{"formula": "SiO2(101) (α-cristobalite, single SiOH: 4.9 nm⁻²)", "case": "C atom (in C6H19N3Sb; bonded to 3 H and N; C-N 1.48 Å; one of 2 alike) of reacted Sb(NMe2)3 (turned into C6H19N3Sb (with H from the slab, on O)), 0.61 nm⁻² coverage", "xc": "r²SCAN ΔSCF on r²SCAN+rVV10 geometries", "remark": "its lab check passed, but had no case like this; other products may be lower; less sure, as electrons probably drifted into a level that the hole pulls down", "binding energy Eb of the carbon 1s level with respect to the vacuum level of the surface without adsorbates (calibrated to one measured line) [eV]": 291.76}